Calculated properties

| Compound | Case | Functional | Ground-state Bader charge of Mg [e] | Mg Bader charge variation ΔQ with respect to the perfect lattice [e] |
|---|---|---|---|---|
| magnesium monoxide | H–Na complex (H_i–Na_Mg), charge 0, atom: Mg with 6 O at 1.98 to 2.29 Å and 1 H at 2.00 Å, 2.0 Å from the defect | DFT (r2SCAN) | 1.67 | 0.00 |